Simulation summary

r2SCAN with HSE06 band edges gives interstitial Al in ferroelectric LiNbO3 in R3c (in the growth that favours it most, with chemical potentials relative to the elements of -2.98 eV for Al) (remark: a lower state may be missing; the guest may have taken a host atom's site; not checked against measurements) a defect formation energy of the +3 charge state for E_F at the valence band edge of -10.31 eV and a ΔH_f (E_F = E_VBM + E_g/2) of -2.76 eV.
r2SCAN with HSE06 band edges gives Ce_Mg in periclase (magnesium monoxide) (dopant-favourable growth limit, (Δμ_Ce, Δμ_Mg) = (-0.3, -0.03) eV with respect to the elements) (remark: an unsure finite-size correction; not checked against measurements) a defect formation energy of the +2 charge state for E_F at the valence band edge of -4.67 eV and a ΔH_f (E_F = E_VBM + E_g/2) of 1.87 eV.
HSE06 predicts that Cd_Si in disilicon dinitride oxide in Cmc21 (using elemental reference phases for the atomic chemical potentials) (remark: not checked against measurements) has a defect formation energy of the -4 charge state for E_F at the valence band edge of 25.35 eV.
r2SCAN with HSE06 band edges gives Ta_i in sapphire (aluminum(III) oxide) (optimal growth conditions for doping, Ta at 0 eV on a chemical-potential scale where the pure element is 0) (remark: a lower state may be missing; not checked against measurements) a defect formation energy of the +2 charge state for E_F at the valence band edge of 1.55 eV, a defect formation energy of the +1 charge state for E_F at the valence band edge of 6.80 eV, a defect formation energy of the 0 charge state for E_F at the valence band edge of 13.84 eV, a defect formation energy of the -1 charge state for E_F at the valence band edge of 21.33 eV, a defect formation energy of the -2 charge state for E_F at the valence band edge of 28.51 eV and a defect formation energy of the -3 charge state for E_F at the valence band edge of 36.61 eV.
HSE06 gives As_i in trigonal yttrium oxide fluoride (using elemental reference phases for the atomic chemical potentials) (remark: a lower state may be missing; not checked against measurements) a defect formation energy of the +1 charge state for E_F at the valence band edge of 3.29 eV and a defect formation energy of the -1 charge state for E_F at the valence band edge of 10.82 eV.
r2SCAN+rVV10 with HSE06 band edges gives Si_i in GeAsSe in Pnna (optimal growth conditions for doping, Si at -0.51 eV on a chemical-potential scale where the pure element is 0) (remark: a lower state may be missing; not checked against measurements) a defect formation energy of the +3 charge state for E_F at the valence band edge of 0.94 eV, a defect formation energy of the +2 charge state for E_F at the valence band edge of 0.92 eV and a defect formation energy of the +1 charge state for E_F at the valence band edge of 1.60 eV.
r2SCAN with HSE06 band edges gives Ti_i in c-diindium trioxide (optimal growth conditions for doping, Ti at -3.86 eV on a chemical-potential scale where the pure element is 0) (remark: a lower state may be missing; an unsure finite-size correction; not checked against measurements) a defect formation energy of the +4 charge state for E_F at the valence band edge of -6.43 eV and a ΔH_f (E_F = E_VBM + E_g/2) of -1.22 eV.
r2SCAN+rVV10 with HSE06 band edges predicts that Li_W in tungstenite (tungsten(IV) sulfide) in P63/mmc (dopant-favourable growth limit, (Δμ_Li, Δμ_W) = (-2.27, -2.74) eV with respect to the elements) (remark: an unsure finite-size correction; not checked against measurements) has a defect formation energy of the -3 charge state for E_F at the valence band edge of 6.45 eV.
r2SCAN+rVV10 with HSE06 band edges predicts that P_As in monoclinic diarsenic tritelluride (4i Wyckoff site, 3 Te neighbours, mean distance 2.67 Å, most favourable growth conditions, Δμ_P = 0 eV and Δμ_As = -0.02 eV relative to the elemental phases) (remark: not checked against measurements) has a defect formation energy of the 0 charge state for E_F at the valence band edge of 0.38 eV, a defect formation energy of the -2 charge state for E_F at the valence band edge of 1.95 eV and a ΔH_f (E_F = E_VBM + E_g/2) of 0.38 eV.
r2SCAN with HSE06 band edges gives B_O in monoclinic zirconium(IV) oxide in P21/c (Wyckoff position 4e, coordinated by 3 Zr and 1 O at 2.21 Å on average, chemical potentials chosen to minimize the formation energy, μ_B = -1.4 eV and μ_O = -5.42 eV referenced to the elements) (remark: not checked against measurements) a defect formation energy of the -2 charge state for E_F at the valence band edge of 13.64 eV and a defect formation energy of the -3 charge state for E_F at the valence band edge of 18.08 eV.
r2SCAN with HSE06 band edges gives S on O's site in wurtzite BeO in P63mc (in the growth that favours it most, with chemical potentials relative to the elements of 0 eV for S and -3.51 eV for O) (remark: an unsure finite-size correction; not checked against measurements) a defect formation energy of the +4 charge state for E_F at the valence band edge of -1.22 eV and a defect formation energy of the +3 charge state for E_F at the valence band edge of -0.69 eV.
r2SCAN with HSE06 band edges predicts that P_i in cubic yttrium sesquioxide in Ia-3 (optimal growth conditions for doping, P at -0.07 eV on a chemical-potential scale where the pure element is 0) (remark: a lower state may be missing; not checked against measurements) has a defect formation energy of the +2 charge state for E_F at the valence band edge of -1.99 eV, a defect formation energy of the +1 charge state for E_F at the valence band edge of 0.68 eV, a defect formation energy of the 0 charge state for E_F at the valence band edge of 4.66 eV, a defect formation energy of the -1 charge state for E_F at the valence band edge of 7.99 eV, a defect formation energy of the -2 charge state for E_F at the valence band edge of 12.41 eV and a defect formation energy of the -3 charge state for E_F at the valence band edge of 16.13 eV.